DFT results

bare Mo(110), surface Mo atom (bonded to 10 Mo, and to Cl of the adsorbate; level with the adsorbate-free surface's top heavy atom; one of 4 alike) beside reacted AlCl3 (split into AlCl (on Mo) and 2 × Cl (on Mo)), coverage 0.89 per nm²; RPBE ΔSCF on r2SCAN+rVV10 geometries (remark: its lab check passed, but had no case like this; other products may be lower); Mo 3d5/2 core-electron binding energy (CEBE) from E_F on a scale anchored to one measured line: 227.73 eV; Mo 3d5/2 CLS relative to the substrate component: -0.17 eV